La3BiS3 (P213) by r2SCAN+rVV10 -> calculated smallest direct gap 1.13 eV
YZr5N8 (Pmn21) by r2SCAN -> modulus of rigidity (G) 83 GPa, Young modulus 216 GPa
LaGdSiO₅ (P2₁/c) by r2SCAN -> E_f -3.60 eV atom⁻¹
FeBi2 (I4/mcm) by r2SCAN -> largest atomic magnetic moment 2.98 μ_B, spontaneous magnetization 0.00 T, abs(P(E_F)) 0.00 %, E(lowest non-FM order) − E(FM) -16 meV per magnetic atom
Li₃Ti₈N₁₂ (Cmmm), (0 2 1) surface plane by r2SCAN -> surface formation energy 1.21 J/m2
W₃TeF₁₆ (P1), Vac_W⁰ center, W-rich growth conditions by r2SCAN+rVV10 -> formation enthalpy 2.06 eV
Nd₂Ir₂O₇ (Fd3̄m), Vac_O⁰ center, O-rich growth conditions by r2SCAN -> formation enthalpy 4.17 eV
PbBi₂S₄ (R3̄m) by r2SCAN+rVV10 -> E_f -0.49 eV atom⁻¹
TaVC₂ (I4₁/amd), (0 0 1) surface plane by r2SCAN -> vacuum work function 3.87 eV
RbTaTeO₆ (P2/c), Vac_O⁰ center, O-rich growth conditions by HSE06 -> formation enthalpy 2.17 eV
PtCu₂Ag₅ (P4/mmm), (1 1 2) surface plane, slab: large by RPBE -> RPBE adsorption energy of H -0.22 eV, RPBE adsorption energy of S -0.85 eV, ΔE_H* − ΔE_S* (RPBE) 0.63 eV
TlSiTe₂ (I4̄2m) by r2SCAN+rVV10 -> magnetic moment per atom 0.00 μB/atom
SiTe2 (P-3m1) by vdW-DF-cx -> cell volume per atom 26.8 A^3/atom
LiCuMgSiO₄ (Pc) by r2SCAN -> E_f -2.36 eV atom⁻¹
AgCuTa₂O₆ (C2/m) by HSE06 -> calculated smallest direct gap 3.56 eV, bandgap calculated with spin–orbit coupling (SOC) 3.44 eV, mass density 7.29 g cm⁻³, ΔE vs. competing phases 45 meV atom⁻¹
Sr11Sb4Te5 (Cc) by r2SCAN+rVV10 -> magnetic moment per atom 0.00 μB/atom